DFT results

At the rev-vdW-DF2 level, RhCl(CO)₂* → RhCl(CO)* + CO* on Rh(211) precovered with 5.6 Cl atoms/nm² (1.07 nm² cell) (remark: the layer rearranges into a higher form than its reference, and a lower one may exist) shows a Rh-C distance in the transition state (breaking bond) of 2.55 Å, a magnitude of the transition state's imaginary frequency (rigid slab) of 194 cm-1, a net Bader charge on the adsorbate in the transition state of -0.45 e and a zero-point correction to the forward barrier of -0.03 eV.
According to RPBE on rescaled rev-vdW-DF2 geometries, the Ti₅Si₃(0001) slab with one Cu atom substituted at the Ti site 3.8 Å below its Si/Ti-terminated surface (remark: the same calculation in rev-vdW-DF2 missed its lab check on pure metals) has a substitution energy (Cu taken from solid Cu, Ti returned to solid Ti) of 1.42 eV.
At the PBEsol level, zinc blende Al0.75Sc0.25N with C on 4.17% of the anion sites and O on 4.17% of the anion sites (stress-free, one quasi-random Al36Sc12C2N44O2 cell) (remark: not checked against measurements) shows a lattice constant a of 4.501 Å.
According to harmonic transition-state theory on r2SCAN+rVV10//rev-vdW-DF2, splitting of TiO(CH₃CH(CH₃)O)* into TiO* and CH₃CH(CH₃)O* on the N/Ti termination of TiN(100) (remark: the same calculation in rev-vdW-DF2 missed its lab check on barriers) has a log10 of the forward rate constant in s⁻¹ (200 °C) of -7.9, a log10 of the forward rate constant in s⁻¹ (300 °C) of -4.3, a log10 of the forward rate constant in s⁻¹ (400 °C) of -1.7 and a log10 of the backward rate constant in s⁻¹ (300 °C, per site at unit coverages) of 8.7.
According to LAK on r2SCAN geometries, an In atom (bonded to 6 O at 2.10 to 2.22 Å) in non-crystalline In-Zn oxide of metal composition In:Zn = 1:1 (defect-free, quenched sample 7) (remark: such values missed their lab check, which had only other elements; a learned potential made the glass) has a quadrupole coupling C_Q of ¹¹⁵In of 103 MHz.
According to RPBE//rev-vdW-DF2, H–N bond cleavage in adsorbed NH on Ir(100), leaving H* and N* has an activation barrier from the adsorbed reactant of 1.09 eV.
At the r2SCAN level, an O atom (bonded to 1 In and 2 Ga; 3.96 Å from the defect) at interstitial H (charge -1; as a hydroxyl; nearest metals Ga at 2.5 Å, In at 2.6 Å, Ga at 2.8 Å, In at 2.9 Å and Ga at 2.9 Å) in non-crystalline In-Ga oxide of metal composition In:Ga = 1:2 (remark: such values missed their lab check; a learned potential made the glass; metals trap two of the electrons, and in HSE06 such forms are almost never as stable as charge +1; includes a lasting rearrangement of the glass) shows a quadrupole coupling C_Q of ¹⁷O of 5.22 MHz and a field-gradient asymmetry η of 0.59.
At the PBEsol level, the band of the rock of CH3 bonded to two Al (the lower in wavenumber of 2 such; one mode per cell) at the reacting site after the step O-SiMe3* + Al2Me6 → O-Al2Me5* + SiMe4 (earlier: SiMe3(NMe2) binds at O-H and loses NMe2 as HNMe2) on α-cristobalite SiO₂(101) surface with 4.9 single silanol groups per nm² (1.6 nm² cell) (remark: not checked against measurements; the product may have lower forms; rough, from few k-points) shows an infrared intensity (per cell, summed over both in-plane directions) of 52 km/mol.
At the ωB97M-V/SMD//B3LYP-D4 level, Ge(GeH₃)₃-GeH₃ + HF + H₃O⁺ in water, Ge-Ge bond cleavage (cluster model of germanium) (3 further explicit waters, etchant at 1 mol/L, its parts already together, dissociative path) (remark: this method missed its lab check; ωB97M-V's barriers for Ge and SiGe are far above those from measured etch rates) shows a Gibbs energy barrier at 25 °C (largest rise from the reactants or any minimum reached first) of 172.7 kJ/mol and a log10 of the Eyring rate per bond in s⁻¹ (25 °C, 1 mol/L of preassociated etchant) of -17.5.
According to r2SCAN+rVV10//rev-vdW-DF2, TiF on Al-terminated Al₃Ti(110) with 10.7 C atoms per nm² preadsorbed (1.4 nm² cell) (remark: the same calculation in rev-vdW-DF2 missed its lab check on clean surfaces; the surface itself rearranges; the layer has a lower arrangement that the search missed; may include a further rebuilding of the surface) has a formation energy (against Ti(s), HF(g) and H2(g)) of -4.13 eV.
According to HSE06 ΔSCF on r2SCAN+rVV10 geometries, a C atom (in a molecule with no bond to the surface; bonded to H and 2 C; one of 5 alike) of intact adsorbed aniline on hydroxylated alpha-phase Al₂O₃ (0001) with 15.3 × 10¹⁴ bridging OH groups per cm² (coverage 0.73 per nm²) (remark: not checked against measurements) has a core-level C 1s binding-energy shift (relative to C bonded to H and 2 C in gaseous aniline, a mean over 5 such atoms) of -0.55 eV.
According to rev-vdW-DF2, solid Dy(C5Me5)2(allyl) (molecular crystal, space group I-4, 4 formula units per primitive cell) (remark: this method missed its lab check on differences between like compounds; this functional's sublimation energies depend on the pseudopotentials) has a static sublimation energy (no vibrations) of 129.2 kJ/mol, a sublimation enthalpy at 298 K (estimated as the static energy minus 2RT) of 124.3 kJ/mol, an energy to separate the crystal into unrelaxed molecules of 133.1 kJ/mol and an energy change of a free molecule on relaxing from its shape in the crystal of -3.9 kJ/mol.